DFT results

Crystal & Symmetry & Case & Theory & Mean lattice thermal conductivity κ_L at 300 K (BTE, machine learning potential) [W m-1 K-1] & Maximum directional lattice thermal conductivity κ_lat at T = 300 K (BTE with MLIP force constants) [W m-1 K-1] & LTC in the most thermally resistive direction at 300 K from the phonon Boltzmann equation with MLIP force constants [W m-1 K-1] & Ratio of largest to smallest principal lattice thermal conductivity at 300 K from the phonon Boltzmann equation with a machine-learnt potential & Isotopically pure mean κ_L at 300 K (MLIP, BTE) [W m-1 K-1] & Average phonon linewidth as a percentage of frequency at 300 K from a BTE calculation with a machine learning potential (MLP) [%] \\
\hline
KLiS & P4/nmm & temperature: 300 & Boltzmann equation in PET-MAD (on a structure that the potential relaxed and DFT didn't) & 3.10 & 3.50 & 2.20 & 1.62 & 3.10 & 3.5 \\